DFT results

crystal  space group  case  theory  computed band gap [eV]
tetragonal Ba2C2S  P4/nmm, tetragonal  start: HSE06  GW (G0W0@HSE06)  3.8